DFT results

Q: What does r2SCAN meta-GGA give for CoPt₂Sn₃Te₃ in Pca2₁?
A: The formation enthalpy is -0.39 eV/atom.

Task: estimate the r2SCAN meta-GGA result for GaAl₅O₉ in Cc.
Answer: formation enthalpy -3.10 eV/atom